Computed values

* tetragonal MgCdGe₂P₄ (space group I4̄, tetragonal): PBEsol formation energy -0.19 eV per atom
* eta-AuSn₄ (space group Ccce, orthorhombic), ε = +3% along [100], all other strain components zero: r²SCAN N(E) within ~0.2 eV of E_F 0.437 states/eV per atom, σ (uniaxial, tension positive) 2.361 GPa